DFT results

formula; case; theory; remark; result
gas-phase dissociative electron attachment e⁻ + AlCl(NEt2) → AlCl⁻ + NEt2; -; ωB97M-V//ωB97X-D3(BJ); not checked against measurements; 0 K thermochemical limit for the reaction 1.63 eV
an O vacancy in amorphous In-Ga-Zn oxide (In:Ga:Zn = 5:1:3); 168-atom sample no. 2, Fermi level at the conduction band minimum, against ½O2; HSE06; "a learned potential made the glass; not checked against measurements"; "lowest defect formation energy over all sites, charge state +2 1.53 eV; lowest defect formation energy over all sites, charge state 0 2.27 eV"
one Hf atom on free-standing monolayer 1H-TaS2 with two S vacancies, one in each face and as close as they can be; -; r2SCAN+rVV10 on rev-vdW-DF2 geometries; "not checked against measurements; noisy, as this method makes the sheet falsely magnetic"; cross-layer diffusion barrier starting at the landing site 2.21 eV
gaseous RhMe3; name: trimethylrhodium; binary-encounter-Bethe (BEB) theory on Hartree-Fock orbitals with an ωB97M-V threshold; "not checked against measurements; Hartree-Fock's electronic state may differ from DFT's"; "peak electron-impact total ionization cross section (TICS) 15.5 Å²; electron impact energy at maximum σ_ion 74 eV"